With DFT-r2SCAN, we obtain for the (11-20) facet of trigonal SrAl2H2 (space group P-3m1, no. 164) (film 6.8 angstroms in thickness) (remark: doubtful: it includes the strain energy of another functional's geometry) a surface energy of 1.2 J/m².

With MACE-MPA-0 (machine-learned potential), we obtain for rhombohedral MgBiO3 (space group R3, no. 146) a shear modulus (Hill average) of 51.50 GPa, a Young's modulus (Hill average) of 133.8 GPa, an elastic constant C11 of 204.6 GPa, an elastic constant C12 of 98.67 GPa, an elastic constant C13 of 67.70 GPa and an elastic constant C33 of 146.5 GPa.

With DFT-r2SCAN, we obtain for Sb at the Cu position (SbCu) in orthorhombic SrCu2O3 (space group Cmmm, no. 65) (1 in every 12 substituted) a lattice constant a of 3.957 Å, a lattice constant b of 11.57 Å, a lattice constant c of 3.537 Å, a mean distance from the doped site to its 4 nearest neighbours of 2.063 Å and a change in volume per atom of 2.239 %.

Calculations on Sc3Zr3MnSb2 (space group P-62m) with DFT-PBEsol (remark: doubtful: it relaxed to a cell whose proportions differ from the given one's by over 8%) yield a density of states within about 0.4 eV of the Fermi level of 1.099 states/eV per atom, a spin polarisation near the Fermi level of 2.51 %, a shear modulus (Hill average) of 36.71 GPa, a Young's modulus (Hill average) of 96.84 GPa, an elastic constant C11 of 148.0 GPa and an elastic constant C12 of 96.48 GPa.

With HSEsol, we obtain for monoclinic LaPd4Zn7Ga (space group Cm, no. 8) (distant pair) (remark: doubtful: it includes the strain energy of another functional's geometry) an interaction energy of the pair (negative for attraction) of -0.006 eV.

Calculations on Cd2Si2As3P (space group C2) with r²SCAN+D4 (remark: doubtful: it includes the strain energy of another functional's geometry) yield a formation energy of -0.2 eV per atom.

Calculations on the (100) surface of Ta4Nb4Mo (space group I4/mmm) (9.8 Å film) with DFT-HSE06 yield a density of states within about 0.2 eV of the Fermi level of 0.746 states/eV per atom.

With DD-r²SCANH, we obtain for CsMg2Zn2As3 (space group P-4m2) a calculated widest gap near the Fermi level of 1.909 eV and a calculated gap between filled and empty levels of 1.909 eV.